Computed values

Formula & Symmetry & System & measured & Theory & Remark & Result \\
\hline
MgScNO & Pmma & - & - & DFT-r2SCAN & without LO-TO splitting & highest phonon wavenumber at q = 0 (without LO–TO splitting) 587 cm⁻¹ \\
Al5SbAs4 & Immm & - & - & DFT-PBEsol & without LO-TO splitting & highest phonon wavenumber at q = 0 (without LO–TO splitting) 323 cm⁻¹ \\
rhombohedral AlF6Ga & R-3 & - & - & DFT-HSE06 & - & computed E_g (direct) 8.639 eV \\
orthorhombic O2Sn & Pnma & - & O2Sn (rutile, P42/mnm): highest zone-centre phonon 782 cm⁻¹ (single crystal, B2g) & SevenNet-0 (machine-learned potential) & without LO-TO splitting & highest phonon wavenumber at q = 0 (without LO–TO splitting) 587 cm⁻¹ \\
SrZnO2 & P3121 & - & - & HISS & without LO-TO splitting & highest phonon wavenumber at q = 0 (without LO–TO splitting) 670 cm⁻¹ \\
tetragonal Pb4SSe2Te & P4/mmm & +1% (001) biaxial strain & - & PET-MAD-S 1.6 (machine-learned potential) & - & total energy per atom referenced to zero strain 2.181 meV atom⁻¹; avg. in-plane stress (+ = tension) 1.121 GPa \\
tetragonal Ni2PdZn3 & P4/mmm & - & - & DFT-r2SCAN & - & crystallographic density D_x 9.405 g cm⁻³; average distance from each atom to its closest neighbor 2.503 angstrom; unit-cell edge length a 2.955 angstrom; lattice constant c 8.491 angstrom; average Ni-site bond length (8 nearest neighbors) 2.481 angstrom \\
monoclinic Ga2InSSeTe & Cm & - & - & rVV10 & - & polycrystalline shear modulus in the Voigt-Reuss-Hill approximation 13.00 GPa; Hill-averaged Young's modulus 33.24 GPa; highest zone-center phonon frequency of the computed cell 298.3 cm⁻¹; mixing energy relative to InGa2Te2Se and InGa2S2Se in the Cm structure 10.35 meV atom⁻¹; VRH Poisson's ratio 0.279 \\
Rb2H2S & C2/c & - & - & PET-MAD-S 1.6 (machine-learned potential) & without LO-TO splitting & highest phonon wavenumber at q = 0 (without LO–TO splitting) 4386 cm⁻¹ \\
tetragonal AgAlGa4S8 & P-42m & - & - & DFT-PBEsol & without LO-TO splitting & highest phonon wavenumber at q = 0 (without LO–TO splitting) 435 cm⁻¹ \\
rhombohedral MgS2Te2Zn3 & R3m & - & - & DFT-r2SCAN & without LO-TO splitting & highest phonon wavenumber at q = 0 (without LO–TO splitting) 331 cm⁻¹ \\
monoclinic Br2Se2Zr & C2/m & -1.2% (001) biaxial strain & - & MACE-MPA-0+D3(BJ) (machine-learned potential) & without LO-TO splitting & highest phonon wavenumber at q = 0 (without LO–TO splitting) 278 cm⁻¹ \\